DFT results

CoMnOS in Cm by PBE → mean distance from the Co site to its first shell of neighbours 1.934 Å
Ni₃Co₃GeSi₂ in Pm by PBEsol → mean distance from the Co site to its first shell of neighbours 2.534 Å